Calculated properties

DFT-r2SCAN gives hexagonal BiPO4 (space group #152) a hole mass (in the ab plane) of 3.8 m_e and a hole mass (along c) of 3.8 m_e.

r2SCAN+rVV10 predicts that SbAsTe3 (space group #12) has a hole mass (at 11° from the normal to the ab plane) of 0.13 m_e, a hole mass (along b) of 0.22 m_e and a hole mass (at 11° from a) of 0.61 m_e.

DFT-r2SCAN predicts that Tl2Mo7O22 (space group #15) has a hole mass (at 10° from the normal to the ab plane) of 3.9 m_e, a hole mass (at 10° from a) of 6.5 m_e and a hole mass (along b) of 6.8 m_e.

r2SCAN+rVV10 predicts that Cs2YbBrCl3 (space group #107) has a hole mass (in the ab plane) of 35 m_e.

r2SCAN+U predicts that GaTiF6 (space group #2) has a hole mass (at 13° from b) of 13 m_e and a hole mass (at 12° from the normal to the bc plane) of 50 m_e.

r2SCAN+rVV10 gives SrCa2Se3 (space group #164) a hole mass (in the ab plane) of 0.79 m_e and a hole mass (along c) of 0.76 m_e.

r2SCAN+rVV10 predicts that PbEuTe2 (space group #123) has a hole mass (in the ab plane) of 6.2 m_e.

r2SCAN+rVV10 gives beta-PbO (space group #57) a hole mass (along a) of 2.8 m_e, a hole mass (along b) of 4.2 m_e and a hole mass (along c) of 6.0 m_e.